Calculated properties

- Ti3NbN4 (Pmm2): SevenNet-0 (machine-learned potential) G_Hill 147.4 GPa, Young's modulus E in the Hill approximation 382.1 GPa, Hill-averaged Poisson ratio 0.296, longitudinal wave velocity of the polycrystalline aggregate 9.243 km s⁻¹, transverse wave speed cT in a polycrystalline solid 4.976 km s⁻¹, Debye temperature from elastic wave velocities 762.7 K